Computed values

WC gives the (010) surface of Mg3Ag2Ga9 (C2/m) (9.6 Å film) (remark: doubtful: it includes the strain energy of another functional's geometry) a surface energy per unit area of 1.0 J/m2. DFT (r2SCAN) predicts that a Br(Se) center (next to 2 Cu and 2 Rh) in monoclinic Cu2RhSe4 (P2/m) (1 in 16) has an a of 6.082 Å, a unit-cell parameter b of 3.795 Å, a unit-cell edge length c of 6.726 Å, a mean distance between the dopant and its 4 nearest neighbours of 2.675 Å and a relative change in mean atomic volume of 2.864 %.